{"formula": "trigonal Ge3C", "sg": "No. 156", "case": "(11-20)-oriented surface, 5.3 Å thin film", "xc": "PBE", "remark": "doubtful: it includes the strain energy of another functional's geometry", "surface energy [J m⁻²]": 0.45}
{"formula": "hexagonal NbC", "sg": "No. 194", "case": "(10-10)-oriented surface, 8.1 Å thin film", "xc": "MACE-MPA-0 (machine-learned potential)", "surface energy [J m⁻²]": 2.32, "experiment": "NbC (Fm-3m): mean surface energy = 2.35 J/m²"}
{"formula": "orthorhombic CsCNS", "sg": "No. 62", "case": "(100)-oriented surface, 8.2 Å thin film", "xc": "r²SCAN", "surface energy [J m⁻²]": 0.13}
{"formula": "monoclinic SnSi2N4", "sg": "No. 11", "case": "(010)-oriented surface, 6.1 Å thin film", "xc": "PBEsol+D3(BJ)", "remark": "doubtful: it includes the strain energy of another functional's geometry", "surface energy [J m⁻²]": 2.37}